[r2SCAN] K3Pa2UN6 (C2/m): U-site μ_spin magnitude (incl. SOC) = 0.83 μB